| crystal | case | functional | remark | result |
|---|---|---|---|---|
| a-SiO2 surface with OH coverage of 4.1 nm⁻² | etch step (*O)3Si(OH) + HCOOH(g) → (*O)2Si(OCHO)(OH) + *OH (HCOOH breaking the Si-O back bond), Si center with Si-O distances of 1.59, 1.62, 1.64 and 1.65 Å before reaction, 1.62 Å bond cleaved, 1.45 nm² simulation cell | transition-state theory on HSE06-D3(BJ)//r²SCAN+rVV10 with a CCSD(T) cluster correction | r2SCAN+rVV10 missed its lab check on barriers; one patch of a glass that a learned potential made; one site of one small amorphous model; the saddle may be that of another motion; the surface is metastable, as it has a lower form | log10 of the forward rate per vacant site (s⁻¹) from the gas at a reactant partial pressure of 1 Torr and 250 °C -5.0; log10 of the forward rate per vacant site (s⁻¹) from the gas at a reactant partial pressure of 1 Torr and 600 °C -2.5; log10 of the rate constant in s⁻¹ for reaction from the adsorbed state at 25 °C -12.2; log10 of the rate constant in s⁻¹ for reaction from the adsorbed state at 250 °C -1.7; log10 of the rate constant in s⁻¹ for reaction from the adsorbed state at 600 °C 4.0 |
| Si(100)-(2×1), with one H on each dimer atom | etch step (*Si)SiBr3 + HBr(g) → *SiH + SiBr4(g) (HBr breaking the last Si-Si back bond; once the site has reacted with 2 HBr), 1.18 nm² cell | transition-state theory on HSE06-D3(BJ)//r²SCAN+rVV10 with a ωB97M-V cluster correction | r2SCAN+rVV10 missed its lab check on barriers; a lower path may exist | log10 of the forward rate per vacant site (s⁻¹) from the gas at a reactant partial pressure of 1 Torr and 25 °C -29.3; log10 of the forward rate per vacant site (s⁻¹) from the gas at a reactant partial pressure of 1 Torr and 250 °C -15.5; log10 of the forward rate per vacant site (s⁻¹) from the gas at a reactant partial pressure of 1 Torr and 600 °C -8.0; log10 of the rate constant in s⁻¹ for reaction from the adsorbed state at 25 °C -23.6; log10 of the rate constant in s⁻¹ for reaction from the adsorbed state at 250 °C -8.5 |